DFT results

When a (11-20)-oriented surface of BaPdGe2 (R-3m) (slab thickness = 12.8 Å) is calculated with DFT-LDA, the vacuum work function is 3.5 eV.
When a thin (100)-oriented layer of IrPTe (approximately 10 Å thick, indexed in the unit cell of the ordered structure) is calculated with rMGGAC, the vacuum work function is 4.8 eV.
When a (110)-oriented surface of MoIr (P4/mmm) (slab thickness = 5.8 Å) is calculated with GGA-PBEsol, the vacuum work function is 4.8 eV.
When a (001)-oriented surface of Co3PtNi2 (I41/amd) (slab thickness = 5.3 Å) is calculated with LDA+SOC, the vacuum work function is 5.1 eV.
We ran DFT-LDA on a (001)-oriented surface of NiFe2Se4 (C2/m) (slab thickness = 5.2 Å) and found that its vacuum work function is 4.9 eV.
When a (100)-oriented surface of ZrIn2Al (I4/mmm) (slab thickness = 6.2 Å) is calculated with DFT-LDA, the vacuum work function is 4.1 eV.
When the (001) surface of Hf2RuAu6 (C2/m) (12.4 Å film) is calculated with HSE, the vacuum work function is 4.5 eV.
We ran v2-sregTM on a (10-10)-oriented surface of Mo2PtC (P-3m1) (slab thickness = 5.0 Å) and found that its vacuum work function is 4.4 eV.
When a (10-10)-oriented surface of Zr3Ir2RhAl3 (P-62m) (slab thickness = 12.2 Å) is calculated with HSE, the vacuum work function is 4.1 eV.
When a (010)-oriented surface of IrRhAl4 (C2/m) (slab thickness = 7.1 Å) is calculated with r2SCAN+SOC, the vacuum work function is 4.5 eV.
We ran r²SCAN on the (110) surface of FeCoGaSi (F-43m) (3.9 Å film) (remark: doubtful: the cells may be in different spin or electronic states, so their differences needn't come from the stated change) and found that its vacuum work function is 4.7 eV.
When the (110) surface of SrCaGa2 (Amm2) (9.1 Å film) is calculated with r²SCAN, the vacuum work function is 3.0 eV.